Calculated properties

Crystal & Space group & System & Theory & Remark & Near-Fermi-level density of states (DOS, window half-width ≈ 0.4 eV) [states/eV per atom] \\
\hline
V3Co & Pm-3n & - & WC & doubtful: the average over energy may be far from the value at the Fermi level itself, and can even change the other way & 1.054 \\
ZrCuSn & No. 157 & neutral vacancy on the Sn sublattice (V_Sn) (6-fold site), 27-atom supercell & HISS & - & 0.354 \\